Simulation summary

Task: estimate the AM05 result for neutral V_{Pt} (5-fold site) in tetragonal AuGa₄Pt₃Y₂ (P-4m2) (30-atom cell, chemical potentials of the pure elements) (remark: doubtful: it includes the strain energy of another functional's geometry).
Answer: defect formation energy 2.03 eV

Q: What does r2SCAN give for neutral V_{O} (next to 2 Ru and 1 W) in orthorhombic O₄RuW (Cmmm) (24-atom cell, chemical potentials of the pure elements)?
A: The defect formation energy is 4.45 eV.